DFT results

- NiPtCo3Fe5 [P4mm], -1.5% uniaxial strain along [110]: DFT-PBEsol lattice constant a 2.667 Å, lattice constant c 16.03 Å, density 10.34 g/cm³, mean distance to the nearest neighbour 2.431 Å, shortest distance from Pt to its first shell of neighbours 2.650 Å, longest distance from Pt to its first shell of neighbours 2.670 Å
- Al3Ga2NiLu3 [P-62m], on the lattice of Sc3NiGa2Al3: DFT-r2SCAN mean distance to the nearest neighbour 2.615 Å, mean distance from the Lu site to its 15 nearest neighbours 3.105 Å